Calculated properties

r2SCAN meta-GGA gives Sr2ZnO3 in C2/c an electronic permittivity of 3.69, an ionic permittivity of 11.3, a refractive index of 1.92, a birefringence of 0.045, a reflectance below the gap of 0.099 and an electronic polarisability of 10.2 Å³ per formula unit.

r2SCAN meta-GGA predicts that orthorhombic TiGeO4 in #65 has a strongest infrared line of 293 cm-1, a strongest infrared line's intensity of 2163 km/mol, a total infrared intensity of 8971 km/mol and a highest polar longitudinal frequency of 813 cm-1.